DFT results

| compound | space group | system | method | result |
|---|---|---|---|---|
| molybdenite (MoS2) | P63/mmc | I(S), dopant: I, 6.25% | optB86b-vdW | calculated largest gap near EF 0.403 eV; calculated energy of the lowest unoccupied state relative to the highest occupied state 0.000 eV |
| lanthanum rhodium silicide (LaRhSi3) | I4mm | (100) face, 6.4 Å slab | GGA-PBEsol | density of states N(E) averaged over approximately EF ± 0.2 eV 0.428 states/eV per atom |